According to r2SCAN+rVV10, the etch step (*O)(*Si)(*SiF)SiF + HF(g) → (*Si)(*SiF)SiF2···*OH (HF adding across the Si-O back bond; O inserted in one of its back bonds) on (2×1) Si(100) with one fluorine atom chemisorbed on each atom of the surface dimers (cell area 1.18 nm²) (remark: not checked against measurements) has a reactant adsorption energy (negative if bound) of -0.44 eV, a product energy minus the sum of the isolated reactant energies of 0.23 eV and a reaction energy at the most favourable site found (product relative to separated reactants) of -0.02 eV.
According to RPBE//r2SCAN+rVV10, the reaction N-H* + AlMe2(OiPr) → N-AlMe(OiPr)* + CH4 (first ligand exchange) on α-cristobalite SiO2(101) with 4.9 NH2/nm² (1.63 nm² supercell) (remark: not checked against measurements; the surface is metastable, as it has a lower form) has an adsorption energy before reaction (negative if bound) of -0.47 eV, an E(separated products) − E(separated reactants) of -1.25 eV, an overall reaction energy at the best site found, separated reactants to separated products of -1.37 eV, a reaction energy excluding product desorption (separated reactants to adsorbed products) of -1.20 eV and a desorption energy E_des (gaseous product) of -0.05 eV.
At the HSE06-D3(BJ)//r2SCAN+rVV10 level, the etch step (*Si)2SiF2 + HF(g) → (*Si)SiF3 + *SiH (HF breaking the Si-Si back bond; once the site has reacted with 1 F2) on Si0.5Ge0.5(100)-(2×1), with one F on each dimer atom (at the Si that starts bonded to F at 1.59, F at 1.59, Si at 2.33 and Si at 2.34 Å, whose 2.34 Å bond breaks, 1.22 nm² cell) (remark: not checked against measurements; one random arrangement of the alloy) shows a reactant adsorption energy (negative if bound) of -0.40 eV and a product energy minus the sum of the isolated reactant energies of -1.05 eV.
According to HSE06-D3(BJ)//r2SCAN+rVV10 with a CCSD(T) cluster correction, the reaction N-SiH(NMe2)2* + NH2 → N-Si(NMe2)2* + NH3 (hydrogen abstraction by a radical; following N-H* + SiH(NMe2)3 → N-SiH(NMe2)2* + HNMe2; the grafted Si is bonded to one NH of the surface) on β-phase Si3N4(0001) at coverages of 6.0 NH2 nm⁻² and 6.0 NH nm⁻² (cell area 1.50 nm²) (remark: not checked against measurements; no other adsorption site was searched) has a reactant adsorption energy (negative if bound) of -0.08 eV.